DFT results

Q: What does optB88-vdW//rev-vdW-DF2 give for the reaction Al(C2H5)F* → Al(C2H5)* + F* on Al-terminated RuAl(100) (remark: this method puts whole depositions too far uphill)?
A: The ΔE of reaction with adsorbates at infinite separation is 0.65 eV.

Task: estimate the r2SCAN+rVV10 result for the reaction PH2* → PH* + H* (decomposition of an adsorbed fragment; the group's H moves to a surface Ge atom that is bonded to its site, and its P atom bonds to a surface Ge atom that is bonded to its site) at neighbouring atoms of two dimers in one row (Ge-PH2 and Ge-H) on otherwise unpassivated Ge(001)-(2×1) (surface supercell of 2.56 nm²) (remark: not checked against measurements).
Answer: energy of reaction -0.07 eV

Task: estimate the rev-vdW-DF2 on r2SCAN+rVV10 geometries result for the reaction Si-O + HBr → Si-Br + H-O of one molecule with one Si-O bond in amorphous SiO2 (at one 1.64 Å bond picked for a low transition state, with the attacked Si bonded to 4 O, and the leaving O to 2 Si at an angle of 128° to the bond) (remark: the same calculation in r2SCAN+rVV10 missed its lab check on reaction energies; a learned potential made the glass).
Answer: product-state energy with the free molecule plus empty glass as the zero of energy (negative = more stable) 0.10 eV

Q: What does r2SCAN+rVV10//rev-vdW-DF2 give for H loss from cyclo[C(C)CHCHCHCH]* to the surface, giving cyclo[C(C)CCHCHCH]* + H*, on Rh(211) (remark: not checked against measurements; the slab's lower magnetic state isn't used)?
A: The ΔE of reaction with adsorbates at infinite separation is 0.07 eV.

Q: What does r2SCAN+rVV10//rev-vdW-DF2 give for the reaction CH2NH2* → CH2NH* + H* on Mo(110) (remark: not checked against measurements)?
A: The ΔE of reaction with adsorbates at infinite separation is -0.96 eV.

Task: estimate the r2SCAN on r2SCAN+rVV10 geometries result for the reaction Ti-O + H2 → Ti-H + H-O of one molecule with one Ti-O bond in TiO$_2$ (amorphous) (one typical site with d(Ti–O) = 2.22 Å, CN(attacked Ti) = 6 O, CN(leaving O) = 4 Ti, ∠Ti–O–Ti = 101°, 109° and 141° to this bond) (remark: the same calculation in r2SCAN+rVV10 missed its lab check on reaction energies; a learned potential made the glass; other bonds change too; the search is unsure in glasses with a metal; reducing the cations instead may be far more favourable; includes a lasting rearrangement of the glass).
Answer: product-state energy with the free molecule plus empty glass as the zero of energy (negative = more stable) 1.88 eV

Q: What does rev-vdW-DF2 give for the reaction Zn(C2H5)(acac)* → Zn(C2H5)* + acac* on Ru(0001) (acac: acetylacetonate) (remark: this method puts whole depositions too far uphill)?
A: The ΔE of reaction with adsorbates at infinite separation is -0.20 eV.

Q: What does RPBE//rev-vdW-DF2 give for the reaction Al(EtCp)(CH3)2* → Al(CH3)2* + (EtCp)* on Al/Ir-terminated IrAl(110) (remark: this method puts whole depositions too far uphill)?
A: The ΔE of reaction with adsorbates at infinite separation is -0.16 eV.

Task: estimate the r2SCAN+rVV10//rev-vdW-DF2 result for the reaction Al(CH3)* + H* → Al* + CH4* on Al/Ni-terminated NiAl(110) (remark: this method puts whole depositions too far uphill).
Answer: ΔE of reaction with adsorbates at infinite separation 1.00 eV

Q: What does rev-vdW-DF2 give for the ligand dissociation step on Al-terminated gamma-TiAl(110) (Al(CH$_3$CH(CH$_3$)O)I2* → AlI$_2$* + CH$_3$CH(CH$_3$)O*) (remark: this method puts whole depositions too far uphill)?
A: The ΔE of reaction with adsorbates at infinite separation is 0.34 eV.

Q: What does RPBE//rev-vdW-DF2 give for the reaction SiBr2Cl* → SiBrCl* + Br* on Si-terminated ZrSi2(021) (axes c < a < b) (remark: not checked against measurements)?
A: The ΔE of reaction with adsorbates at infinite separation is -0.78 eV.

Task: estimate the rev-vdW-DF2//r2SCAN+rVV10 result for the reaction N-H* + Mo(PhEt)2 → N-Mo(PhEt)(PhEt·H)* (Mo(PhEt)2 = bis(ethylbenzene)molybdenum) on non-crystalline Si$_3$N$_4$ with 4.3 surface NH$_2$ and 4.3 surface NH per square nanometer (supercell area of 1.16 nm²) (remark: not checked against measurements; a structure isn't fully relaxed; its edge-sharing tetrahedra may be unusually reactive; one patch of a glass that a learned potential made; the slab has a lower form).
Answer: reaction energy with the products still adsorbed and the surface annealed, referenced to the separated reactants 0.29 eV

Q: What does r2SCAN+rVV10//rev-vdW-DF2 give for the reaction CN* → C* + N* on Si/Ti-terminated C54-TiSi2(131) (axes a < b < c) (remark: not checked against measurements; the surface itself rearranges)?
A: The ΔE of reaction with adsorbates at infinite separation is -0.65 eV.

Task: estimate the RPBE//rev-vdW-DF2 result for the Langmuir–Hinshelwood step cyclo[CH(O)CH$_2$CH$_2$CHCHCH$_2$CH$_2$CH](a) + O(a) → cyclo[CCH$_2$CH$_2$CHCH(O)CH$_2$CH$_2$CH](a) + OH(a) over Ir(211) (remark: not checked against measurements).
Answer: ΔE of reaction with adsorbates at infinite separation -0.36 eV

Task: estimate the optB88-vdW//rev-vdW-DF2 result for SiH$_3$SiH$_2$* → SiH$_3$* + SiH$_2$* over the Si-terminated (011) facet of PtSi (b < a < c) (remark: not checked against measurements).
Answer: ΔE of reaction with adsorbates at infinite separation -0.37 eV

Task: estimate the r2SCAN+rVV10//rev-vdW-DF2 result for the reaction Al(CH3CH(CH2)CH3)3Cl* → Al(CH3CH(CH2)CH3)3* + Cl* on Al-terminated Al3Ti(110) (remark: this method puts whole depositions too far uphill).
Answer: ΔE of reaction with adsorbates at infinite separation 0.04 eV

Q: What does r2SCAN+rVV10//rev-vdW-DF2 give for *SiF$_3$N(CH$_3$)$_2$ → *N(CH$_3$)$_2$ + *SiF$_3$ on the Si-terminated (10-12) facet of NbSi$_2$ (remark: not checked against measurements)?
A: The ΔE of reaction with adsorbates at infinite separation is -0.70 eV.

Q: What does rev-vdW-DF2//r2SCAN+rVV10 give for the reaction RuO4 → RuO3* + O* at a full inhibitor layer of butanethiol (bound by BuSH → C4H9S* + ½ H2; 5.6 per nm²) on bare (100) face of TiN (supercell area of 1.78 nm²) (remark: not checked against measurements; a surface atom is drawn up, over an unknown barrier; other bonds change too; the inhibitors move aside, over an unknown barrier; the reference layer relaxed to a lower form)?
A: The reaction energy from the separated reactants to the adsorbed products is -3.49 eV.

Q: What does r2SCAN+rVV10 give for the ligand transfer F* + AlCl3 → Cl* + AlFCl2, which hands Cl to a top Hf atom (originally bonded to 5 F and 3 O) on fluorinated monoclinic HfO2(-111), with 18.3 F per nm² (1.31 nm² cell) (remark: not checked against measurements; other bonds change too; the starting site has a lower form; the surface is metastable, as it has a lower form)?
A: The reaction energy from the separated reactants to the separated products is 0.22 eV.

Q: What does rev-vdW-DF2 give for the surface reaction CH$_3$NHCH$_2$* → CH$_3$NHCH* + H* on the Ni-terminated δ-Ni$_2$Si(100) surface (axes b < a < c) (remark: not checked against measurements)?
A: The ΔE of reaction with adsorbates at infinite separation is 0.32 eV.

Q: What does rev-vdW-DF2//r2SCAN+rVV10 give for the reaction O-H* + Hf(NMe2)4 → O-Hf(NMe2)3* + HNMe2 (Hf(NMe2)4 = tetrakis(dimethylamido)hafnium) at a full inhibitor layer of butanethiol (bound by BuSH + OH* → C4H9S* + H2O; 3.0 per nm²), less one molecule per cell, on hydroxylated m-ZrO$_2$(-111) with 4.5 × 10¹⁴ bridging OH/cm² (supercell area of 1.33 nm²) (remark: not checked against measurements; the separated products may be too high)?
A: The reaction energy from the separated reactants to the separated products is -0.58 eV.

Q: What does RPBE//rev-vdW-DF2 give for the reaction WF5* + AlH3F* → WHF5* + AlH2F* on W(110) (remark: this method puts whole depositions too far uphill)?
A: The ΔE of reaction with adsorbates at infinite separation is 1.03 eV.

Task: estimate the r2SCAN+rVV10 result for the reaction RuCp2 → Ru(C5H5)* + C5H5* (RuCp2 = bis(cyclopentadienyl)ruthenium) on amorphous WO3 with 4.1 OH per nm² (a model of tungsten's native oxide) (1.46 nm² cell) (remark: not checked against measurements; one patch of a glass that a learned potential made).
Answer: reaction energy from the separated reactants to the adsorbed products 1.75 eV

Q: What does optB88-vdW//r2SCAN+rVV10 give for the reaction Ru(tmm)(CO)3 → Ru(tmm)(CO)2* + CO* (Ru(tmm)(CO)3 = tricarbonyl(trimethylenemethane)ruthenium) at a full inhibitor layer of ethanol (bound by EtOH → C2H5O* + ½ H2; 5.4 per nm²) on bare Co(0001) (1.47 nm² cell) (remark: not checked against measurements; a spectator ligand has slipped on or left its metal; the inhibitors move aside, over an unknown barrier)?
A: The reaction energy from the separated reactants to the adsorbed products is 0.25 eV.